Calculated properties

B2GP-PLYP-D3(BJ)//ωB97X-D3(BJ) run on gas-phase ion-pair formation e⁻ + RhCp(CO)(NCMe) → RhCp(NCMe)⁻ + CO⁺ + e⁻, NCMe: acetonitrile (remark: not checked against measurements) finished: 0 K thermochemical limit for the reaction = 16.35 eV
PBE0-D3(BJ)//ωB97X-D3(BJ) run on the gas-phase ion-pair formation e⁻ + RhH → Rh⁺ + H⁻ + e⁻ (remark: not checked against measurements; an atom's spin-orbit lowering may be too small) finished: 0 K thermochemical limit for the reaction = 9.74 eV
B2GP-PLYP-D3(BJ)//ωB97X-D3(BJ) run on dissociative ionization of gaseous MoOF₃ into MoOF₂ + F⁺ + 2 e⁻ by electron impact (remark: not checked against measurements) finished: 0 K thermochemical limit for the reaction = 22.04 eV
B2GP-PLYP-D3(BJ)//ωB97X-D3(BJ) run on the gas-phase dissociative electron attachment e⁻ + Hf(NMe2)2 → Hf(NMe2) + NMe2⁻ (remark: not checked against measurements) finished: 0 K thermochemical limit for the reaction = 3.55 eV
ωB97M-V//ωB97X-D3(BJ) run on gas-phase dissociative ionization e⁻ + Et2S2 → CH3CHSSCH2CH3 + H⁺ + 2 e⁻, parent molecule: diethyl disulfide (remark: not checked against measurements) finished: 0 K thermochemical limit for the reaction = 17.43 eV
r2SCAN-D4//ωB97X-D3(BJ) run on the gas-phase dissociative ionization e⁻ + Zr(vinyl)(OMe)3 → Zr(vinyl)(OMe)2⁺ + OCH3 + 2 e⁻ (remark: not checked against measurements) finished: 0 K thermochemical limit for the reaction = 10.41 eV
CCSD(T)//ωB97X-D3(BJ) run on reaction CBrI₃(g) + e⁻ → CI₃⁺(g) + Br(g) + 2e⁻ finished: 0 K thermochemical limit for the reaction = 9.60 eV
CCSD(T)//ωB97X-D3(BJ) run on electron-impact dissociative attachment of GeOCl₂ gas forming GeCl₂ and O⁻ (remark: not checked against measurements) finished: 0 K thermochemical limit for the reaction = 2.03 eV
ωB97M-V//ωB97X-D3(BJ) run on gas-phase dissociative ionization e⁻ + Si(NH2)(OMe)3 → Si(OMe)3 + NH2⁺ + 2 e⁻ (remark: not checked against measurements) finished: 0 K thermochemical limit for the reaction = 16.12 eV
CCSD(T)//ωB97X-D3(BJ) run on gas-phase ion-pair dissociation e⁻ + SiHCl₃ → SiHCl₂⁺ + Cl⁻ + e⁻ (remark: not checked against measurements) finished: 0 K thermochemical limit for the reaction = 8.98 eV
B2GP-PLYP-D3(BJ)//ωB97X-D3(BJ) run on the gas-phase dissociative electron attachment e⁻ + Ni(OH)2 → Ni(OH)⁻ + OH (remark: not checked against measurements; a ground state's spin is unsure) finished: 0 K thermochemical limit for the reaction = 3.26 eV
r2SCAN-D4//ωB97X-D3(BJ) run on reaction GeH₃(CF₃)(g) + e⁻ → GeH₂(CF₃)⁺(g) + H(g) + 2e⁻ (remark: not checked against measurements) finished: 0 K thermochemical limit for the reaction = 12.00 eV
B2GP-PLYP-D3(BJ)//ωB97X-D3(BJ) run on gas-phase dissociative electron attachment e⁻ + GeH(OMe)3 → Ge(OMe)3⁻ + H (remark: not checked against measurements) finished: 0 K thermochemical limit for the reaction = 0.95 eV
r2SCAN-D4//ωB97X-D3(BJ) run on gas-phase dissociative ionization e⁻ + VEtCl3 → VEtCl2 + Cl⁺ + 2 e⁻ (remark: not checked against measurements) finished: 0 K thermochemical limit for the reaction = 16.71 eV
r2SCAN-D4//ωB97X-D3(BJ) run on gas-phase dissociative electron attachment e⁻ + CrCp → Cr⁻ + Cp (remark: not checked against measurements) finished: 0 K thermochemical limit for the reaction = 1.90 eV
CCSD(T)//ωB97X-D3(BJ) run on the gas-phase dissociative ionization e⁻ + GeH2(NHMe2) → GeH2⁺ (as loosely held pieces) + HNMe2 + 2 e⁻ (remark: not checked against measurements) finished: 0 K thermochemical limit for the reaction = 10.11 eV